Simulation summary

Formula  Space group  System  Functional  Remark  Result
ordered In0.6Al0.4As0.8Sb0.2(010) surface  Imm2, no. 44  8.5 Å thin film  HSEsol+SOC  -  calculated minimum direct energy gap 1.339 eV
IrZnIn2  P63/mmc, no. 194  Ne_i^{0} defect, calculated in a cell of 32 atoms  DFT (PBEsol)  -  density of states N(E) averaged over approximately E_F ± 0.4 eV 0.233 states/eV per atom
LiScPb2O6  R3, no. 146  V_Li^{0} defect, calculated in a cell of 40 atoms  r2SCAN meta-GGA  -  avg. 1NN radial relaxation around the defect (+ outward, − inward) 0.110 Å; maximum change in position of a host atom 0.129 Å
Hf3S2Se3Te  Cm, no. 8  -  rVV10  -  density of states N(E) averaged over approximately E_F ± 0.4 eV 0.135 states/eV per atom
Y2NbIr3  P63/mmc  Gd substituting for Y, 1 in 12  DFT (PBEsol)  -  substitutional energy 0.10 eV
ScSbSeTe2  -  As_Se defect in a sheet, 1 out of 4  HSE06 hybrid DFT  doubtful  electron work function 5.48 eV
BaSr2Mn2Si4O14  C2  -  HSE06 hybrid DFT  -  calculated band gap 3.53 eV
Mn2Cr3GaS8  R-3m, no. 166  Cu_Mn defect, 1 out of 4  r2SCAN+rVV10  -  substitutional energy 1.78 eV
CuCoS2  -  thin film exposing the (11-20) face, around 12 Å in thickness, indices relative to the ordered structure's axes  HSE06 hybrid DFT  -  E_vac − E_VBM 6.23 eV
CrPS3Te  C2/m, no. 12  nanosheet, 1L  r2SCAN meta-GGA  -  calculated band gap 1.01 eV
Ba2BiTaO6  R-3, no. 148  Ge_Ta defect, 1 out of 4  r2SCAN meta-GGA  -  substitutional energy 6.49 eV
Sn3GeSi2N8  R3m  neutral N vacancy (next to 1 Ge), 28-atom cell  r2SCAN meta-GGA  doubtful: the result may have an error that comes from the set-up or the analysis  avg. 1NN radial relaxation around the defect (+ outward, − inward) -0.103 Å
Pd5SnTe2  Fmmm  -  r2SCAN+D3(BJ)  -  volume 19.7 Å3/atom
Ti3C2O  C2/m  -  DFT (PBEsol)  -  density of states N(E) averaged over approximately E_F ± 0.4 eV 0.335 states/eV per atom
LaPTe(010) surface  Pnma, no. 62  4.0 Å thin film  optPBE-vdW  doubtful: it includes the strain energy of another functional's geometry  surface energy γ 0.65 J/m²
LaSc2Al2(100) surface  P4/mbm, no. 127  17.0 Å thin film  r2SCAN meta-GGA  -  electron work function 3.95 eV
InGa2N2As  P3m1, no. 156  -  r2SCAN meta-GGA  -  E_form -0.19 eV/atom
MoPO4F  C2/c, no. 15  -  HSE06 hybrid DFT  -  net magnetization 0.29 μB per atom
hafnium monoboride(100) surface  Cmcm, no. 63  10.5 Å thin film  DFT (PBEsol)  -  density of states N(E) averaged over approximately E_F ± 0.2 eV 0.446 states/eV per atom
Pb3SSeTe  C2/m, no. 12  -  HSE06 hybrid DFT  -  calculated minimum direct energy gap 0.779 eV
TiPt2S5Se  P3m1, no. 156  I_Se defect, 1 out of 4  mBEEF  doubtful: it includes the strain energy of another functional's geometry  substitutional energy 0.34 eV
Ca2MgO3  P-3m1  (11-20) surface, 9.7 Å film  sX-LDA  -  calculated minimum direct energy gap 3.411 eV
Sr2Pt4PdGa3  P-4m2  neutral Pt vacancy (site 3 of 3), 30-atom cell  r2SCAN meta-GGA  -  avg. 1NN radial relaxation around the defect (+ outward, − inward) -0.227 Å; maximum change in position of a host atom 0.720 Å
SrLaIr  P3m1, no. 156  Ce_La defect, 1 out of 9  PET-OMat-S (machine-learned potential)  -  substitutional energy 0.17 eV